Crystal, Symmetry, Functional, Heat of formation [eV per atom]
Ge7Se, No. 12, HSE06 hybrid DFT, 0.00